Calculated properties

Within r²SCAN+rVV10, Nb3S4 [P63/m] is found to have a bulk modulus B0 of 99 GPa.
Within r²SCAN+U+rVV10, Fe4SiCl12F4 [F-43m, #216] is found to have a bulk modulus B0 of 36 GPa.